Calculations on KMgBO3 [P213] with r²SCAN yield a K-projected ⟨ωph⟩ of 134 cm^-1, a Mg-projected ⟨ωph⟩ of 318 cm^-1, a B-projected ⟨ωph⟩ of 921 cm^-1 and an O-projected ⟨ωph⟩ of 472 cm^-1.
Calculations on positive charge carriers (holes) in TlIn3F10 [Pmma] with HSE06+SOC yield an absolute Seebeck coefficient S(T = 900 K) at doping level N = 1e+18 cm⁻³ of 787 μV K⁻¹, an absolute Seebeck coefficient S(T = 900 K) at doping level N = 1e+19 cm⁻³ of 589 μV K⁻¹, an absolute Seebeck coefficient S(T = 900 K) at doping level N = 1e+20 cm⁻³ of 390 μV K⁻¹ and an absolute Seebeck coefficient S(T = 900 K) at doping level N = 1e+21 cm⁻³ of 189 μV K⁻¹.
Calculations on K5Pr4Si4O16F [I-4] with r²SCAN (remark: signs depend on the cell's orientation) yield a linear electrooptic coefficient r51 (ionic term) of 0.09 pm/V, a linear electrooptic coefficient r13 (ionic term) of 0.01 pm/V, a linear electrooptic coefficient r41 (ionic term) of 0.05 pm/V and a linear electrooptic coefficient r63 (ionic term) of -0.01 pm/V.
Calculations on electrons in RaF2 [Fm-3m] with HSE06+SOC yield an absolute Seebeck coefficient S(T = 300 K) at doping level N = 1e+18 cm⁻³ of -384 μV K⁻¹, an absolute Seebeck coefficient S(T = 300 K) at doping level N = 1e+19 cm⁻³ of -195 μV K⁻¹ and an absolute Seebeck coefficient S(T = 300 K) at doping level N = 1e+20 cm⁻³ of -59 μV K⁻¹.
Calculations on spodiosite-type Ca2(AsO4)Cl (at 600 K) with r²SCAN yield a frequency at 50% cumulative lattice thermal conductivity of 74 cm^-1 and a frequency at 90% cumulative lattice thermal conductivity of 284 cm^-1.
With r2SCAN+rVV10, we obtain for MgCdSn2As4 [I-4] a mean atomic volume of 28 Å3/atom.
With r²SCAN, we obtain for BaTm2ZnO5 [Pnma] a static εr of 18. Experimentally, it has a static permittivity of 16.1 (at 9.9 GHz).
Calculations on FeGe4P4 [P1] with r²SCAN yield a static εr of 20.
Calculations on electron carriers in BaH2TeO2F4 [Pmn21] with r2SCAN+SOC (remark: The electrons are so heavy that they may hop rather than move in bands, which the calculation assumes) yield a largest ratio of power factor to scattering time at room temperature of 14 ×10¹⁰ W/(m K² s), a largest ratio of power factor to scattering time at 600 K of 18 ×10¹⁰ W/(m K² s) and a largest ratio of power factor to scattering time at 900 K of 18 ×10¹⁰ W/(m K² s).
Calculations on ferroelectric sodium nitrite with r²SCAN yield a one-dimensional rms displacement of Na atoms at 298 K of 0.144 Å, a one-dimensional rms displacement of N atoms at 298 K of 0.143 Å and a one-dimensional rms displacement of O atoms at 298 K of 0.155 Å.
With r2SCAN+rVV10, we obtain for Ba4Fe2S4I5 [I4/m] a one-dimensional rms displacement of Ba atoms at 0 K of 0.043 Å, a one-dimensional rms displacement of Fe atoms at 0 K of 0.045 Å, a one-dimensional rms displacement of S atoms at 0 K of 0.054 Å and a one-dimensional rms displacement of I atoms at 0 K of 0.047 Å.
Calculations on Y3In3ZrSe8 [R-3m] with r2SCAN+SOC (remark: The undoped crystal's own electrons and holes change the coefficient by 10 μV/K or more up to 10¹⁸ per cm³ at 300 K, up to 10¹⁹ at 600 K and up to 10¹⁹ at 900 K, and the second set's often at heavier doping and lower temperature too. Those values hang on the gap, and on giving electrons and holes the same relaxation time. r2SCAN usually makes a gap too narrow. HSE06 gives these bands a gap of 0.48 eV) yield an intrinsic a-axis thermopower at room temperature of -51 μV K⁻¹, an intrinsic a-axis thermopower at 600 K of -33 μV K⁻¹, an intrinsic a-axis thermopower at 900 K of -20 μV K⁻¹, an undoped thermopower at room temperature with ∇T along c of 451 μV K⁻¹, an undoped thermopower at 600 K with ∇T along c of 289 μV K⁻¹ and an undoped thermopower at 900 K with ∇T along c of 234 μV K⁻¹.
Calculations on Rb2YPuO6 [Fm-3m] (at 600 K) with r²SCAN yield a frequency below which phonons contribute 50% of κL in 100 nm grains of 79 cm^-1 and a frequency below which phonons contribute 90% of κL in 100 nm grains of 324 cm^-1.
Calculations on YCuSnSe3 [P21/m] (at 300 K) with r²SCAN yield an intragrain lattice thermal conductivity along a for a grain size of 100 nm of 1.2 W/m-K, a lattice thermal conductivity along the b axis within a single 100 nm grain of 1.0 W/m-K and a lattice thermal conductivity κL of an individual 100 nm crystallite along the c axis of 0.67 W/m-K.
Calculations on holes in SrGa2Te4 [I422] with r2SCAN+SOC (remark: The undoped crystal's own electrons and holes change the coefficient by 10 μV/K or more up to 10¹⁸ per cm³ at 600 K and up to 10¹⁹ at 900 K, and the second set's often at heavier doping and lower temperature too. Those values, of which some even have their sign reversed, hang on the gap, and on giving electrons and holes the same relaxation time. r2SCAN usually makes a gap too narrow. HSE06 gives these bands a gap of 0.71 eV) yield a largest ratio of power factor to scattering time at room temperature of 6.1 ×10¹⁰ W/(m K² s), a largest ratio of power factor to scattering time at 600 K of 19 ×10¹⁰ W/(m K² s) and a largest ratio of power factor to scattering time at 900 K of 33 ×10¹⁰ W/(m K² s).
Calculations on holes in KAlF4 [P4/mmm] with r2SCAN+SOC (remark: The holes are so heavy that they may hop rather than move in bands, which the calculation assumes) yield an absolute Seebeck coefficient S(T = 600 K) at doping level N = 1e+18 cm⁻³ of 887 μV K⁻¹, an absolute Seebeck coefficient S(T = 600 K) at doping level N = 1e+19 cm⁻³ of 689 μV K⁻¹, an absolute Seebeck coefficient S(T = 600 K) at doping level N = 1e+20 cm⁻³ of 490 μV K⁻¹ and an absolute Seebeck coefficient S(T = 600 K) at doping level N = 1e+21 cm⁻³ of 293 μV K⁻¹.
With r²SCAN, we obtain for Ca2MgP2 [Cmc21] a mean atomic volume of 24 Å3/atom.
With r²SCAN, we obtain for Zr2Ni2InBi [I-42d] (at 300 K) a frequency at 50% cumulative lattice thermal conductivity of 62 cm^-1 and a frequency at 90% cumulative lattice thermal conductivity of 126 cm^-1.
With r²SCAN, we obtain for Cu2ZnO4 [R3m] an average phonon frequency of 336 cm^-1, a Debye temperature θD from the average phonon frequency of 644 K, a maximum phonon gap width Δω_max of 30 cm^-1, a zero-point energy of 62.5 meV atom⁻¹ and a specific heat at constant volume at 298 K of 0.538 J/g·K.
With r2SCAN+U, we obtain for CaMn2F6 [P42/mnm] a calculated smallest direct band-gap energy Eg,dir of 4.35 eV.
With r²SCAN, we obtain for alpha-bismuth trioxide a percent change in lattice parameter a per 1% change in volume of 0.07, a per cent change in b-axis length for a unit-cell volume change of 1 per cent of 0.68 and a percent change in lattice parameter c per 1% change in volume of 0.28.
Calculations on Cu2InGaTe4 [I-4] with r2SCAN+rVV10 yield a heat of formation of -0.3 eV/atom.
Calculations on LaIn3S6 [P21/m] (at 300 K) with r²SCAN yield a median vg of heat-carrying phonons along the κ_max direction of 1.5 km s⁻¹ and a median lifetime of phonons carrying heat along the best-conducting direction of 5.3 ps.
With r²SCAN, we obtain for SrGe4O9 [P321] (at 300 K) a median vg of heat-carrying phonons along the κ_max direction of 1.7 km s⁻¹ and a median lifetime of phonons carrying heat along the best-conducting direction of 2.0 ps.
With r2SCAN+SOC, we obtain for MgCd7Te8 [F-43m] a 600 K conductivity-to-relaxation-time ratio (undoped) of 4.9e-05 ×10¹⁸ per Ω m s and a 900 K conductivity-to-relaxation-time ratio (undoped) of 0.0037 ×10¹⁸ per Ω m s.
Calculations on Sr5(BO3)3Cl [C2221] with r²SCAN yield a static εr of 10.
With r2SCAN+rVV10, we obtain for AsTeSe3 [P21/m] (remark: has imaginary modes; without LO-TO splitting) a highest phonon wavenumber at q = 0 (without LO–TO splitting) of 238 cm^-1.
Calculations on MAX-phase Zr2InN with r²SCAN yield a ΔVZP/V_static of 0.45 % of volume, a 300 K volume of 17.64 Å3/atom, a density at room temperature of 7.33 g/cm³, a bulk modulus without zero-point or thermal effects of 142 GPa, a bulk modulus at 0 K of 139 GPa and a bulk modulus at room temperature of 137 GPa. Measurements on it find a density of 7.53 g/cm³ (hexagonal, X-ray density).
With HSE06+SOC, we obtain for positive charge carriers (holes) in BaPdAs2 [Cmcm] a largest ratio of power factor to scattering time at room temperature of 0.36 ×10¹⁰ W/(m K² s) and a largest ratio of power factor to scattering time at 600 K of 0.15 ×10¹⁰ W/(m K² s).
Calculations on Ag2HgSiS4 [I-42m] with r²SCAN yield a √⟨u_c²⟩ of S at 298 K of 0.131 Å and a root mean square atomic displacement (S, ⊥ c, 298 K) of 0.133 Å.
With r²SCAN, we obtain for CsCl-type ZrOs a maximum phonon energy of 37 meV.
With r²SCAN, we obtain for TaMnFeSn [F-43m] (at 300 K) a cubic anharmonicity of the forces at classical thermal amplitudes as a percentage of the harmonic term of 13, a 4ph percentage of the scattering rate of heat-carrying modes of 4 and a percentage of lattice thermal conductivity from wave-like tunnelling of 1.